Calculated properties

We ran HISS + transition-state theory with a kT/h prefactor on an ordinary Hf-O bond near the o-phase Hf0.5Zr0.5O2(100)/a-Al2O3 interface (0.0 Å into the amorphous Al2O3 from interface 1, total charge 0, reaction: among the atoms of Hf-O + H2O, a step that breaks Al-O, Al-O, Al-O and O-H and forms Zr-O, Hf-O, Al-O, Al-O, Al-O and O-H) (remark: one path at one site in one model; a more direct path may be much lower; more than one step, with one saddle converged; not checked against measurements) and found that its log10(k_forward [s⁻¹]), ZPE included, at 125 °C is -0.8, its log10(k_forward [s⁻¹]), ZPE included, at 400 °C is 5.1, its zero-point-corrected log10 of the reverse reaction rate in s⁻¹ at 125 °C is -2.0 and its zero-point-corrected log10 of the reverse reaction rate in s⁻¹ at 400 °C is 4.3.